Compound	System	Theory	Net spin moment of the cell [μB]	Largest spin moment on one atom [μB]
2H-copper aluminum dioxide	Fe replacing Cu (FeCu), 1-in-8 replacement	BLYP+U	3.001	3.147